{"compound": "monoclinic ZrO2", "space_group": "P21/c", "system": "interstitial N, charge +1, atom: Zr with 7 O at 2.07 to 2.33 Å and 1 N at 2.47 Å, 2.5 Å from the defect", "method": "PBEsol ΔSCF on r²SCAN geometries", "remark": "such values missed their lab check, which had only other elements", "Zr 3d core-level shift (CLS) referenced to the ideal bulk crystal [eV]": 0.08}
{"compound": "amorphous ZrO2 on amorphous Al2O3", "system": "Zr atom (bonded to 6 O at 2.00 to 2.30 Å; 2.5 Å from the defect's centre; 5.0 Å into the amorphous ZrO2 from the interface) at an O vacancy (charge +2; 3.1 Å into the amorphous ZrO2 from the interface) in a stack", "method": "r²SCAN ΔSCF on HSE06 geometries", "remark": "atoms' shifts narrowly missed their lab check; one small model of the interface; includes a wider rearrangement of the stack", "Zr 3d core-electron binding energy shift (ΔCEBE), zeroed at the interior average of the amorphous ZrO2 film without the defect [eV]": 0.25}
{"compound": "layer of (100)-oriented o-Hf0.5Zr0.5O2 with an amorphous SiO2 underlayer", "system": "Zr atom (bonded to 7 O at 2.03 to 2.50 Å; 3.0 Å from the defect's centre; 3.6 Å into the orthorhombic Hf0.5Zr0.5O2 from the interface) at interstitial H (charge +1; 4.0 Å into the orthorhombic Hf0.5Zr0.5O2 from the interface) in a stack", "method": "PBEsol ΔSCF on HSE06 geometries", "remark": "atoms' shifts narrowly missed their lab check; one small model of the interface; the alloy is an ordered stand-in", "core-level Zr 3d binding-energy shift (relative to the mean line inside the orthorhombic Hf0.5Zr0.5O2 without the defect) [eV]": 0.06, "initial-state part of the Zr 3d shift (relative to the mean line inside the orthorhombic Hf0.5Zr0.5O2 without the defect) [eV]": 0.02, "final-state binding-energy shift ΔE_final of Zr 3d w.r.t. the interior average of defect-free o-phase Hf0.5Zr0.5O2 [eV]": 0.04}
{"compound": "monoclinic HfO2", "space_group": "P21/c", "system": "Zr on Hf's site next to interstitial O, charge +2, atom: Zr with 7 O at 2.05 to 2.41 Å, part of the defect", "method": "r²SCAN ΔSCF", "remark": "such values missed their lab check, which had only other elements; less sure, as charge may have moved towards the hole", "Zr 3d core-level shift with respect to Zr_Hf in the 0 charge state [eV]": 0.61, "final-state contribution to the Zr 3d core-level shift relative to Zr on the Hf site in charge state 0 [eV]": -0.02}
{"compound": "ZrO2/SiO2/(001) Si heterostructure", "system": "Zr atom (bonded to 8 O at 2.09 to 2.48 Å; 2.2 Å into the amorphous ZrO2 from the SiO2/ZrO2 interface nearest the channel's upper face) in a stack", "method": "PBEsol ΔSCF on HSE06 geometries", "remark": "atoms' shifts narrowly missed their lab check; one small model of the interface; a final state kept from drawing electrons into an empty level", "core-level shift (CLS) of Zr 3d from its mean binding energy at interior sites of the amorphous ZrO2 [eV]": 0.32, "initial-state ΔBE(Zr 3d) vs. mean line in the a-ZrO2 interior [eV]": 0.32, "final-state part of the Zr 3d CLS (vs. a-ZrO2 interior mean) [eV]": 0.00}
{"compound": "monoclinic HfZrO4 (HZO)", "space_group": "Pc", "system": "F_{O}-v_{O} pair, polar orthorhombic phase, Hf and Zr in alternate (001) planes, charge -3, on the O site with 2 Hf at 2.04 to 2.13 Å and 1 Zr at 2.17 Å and the O site with 2 Zr at 2.04 to 2.16 Å and 1 Hf at 2.13 Å, atom: Zr with 5 O at 2.21 to 2.75 Å, 1 F at 2.23 Å and 1 Zr at 3.04 Å, 1.7 Å from the defect", "method": "PBEsol ΔSCF on r²SCAN geometries", "remark": "such values missed their lab check, which had only other elements; less sure, as charge may have moved towards the hole", "Zr 3d core-level shift (CLS) referenced to the ideal bulk crystal [eV]": -3.09}
{"compound": "Hf0.5Zr0.5O2/SiO2/(001) Si heterostructure", "system": "Zr atom (bonded to 6 O at 1.98 to 2.39 Å; 3.7 Å into the amorphous Hf0.5Zr0.5O2 from the SiO2/Hf0.5Zr0.5O2 interface nearest the channel's lower face) in a stack", "method": "PBEsol ΔSCF on HSE06 geometries", "remark": "atoms' shifts narrowly missed their lab check; one small model of the interface; a final state kept from drawing electrons into an empty level", "core-level shift (CLS) of Zr 3d from its mean binding energy at interior sites of the amorphous Hf0.5Zr0.5O2 [eV]": -0.23, "initial-state ΔBE(Zr 3d) vs. mean line in the a-Hf0.5Zr0.5O2 interior [eV]": -0.25, "final-state part of the Zr 3d CLS (vs. a-Hf0.5Zr0.5O2 interior mean) [eV]": 0.02}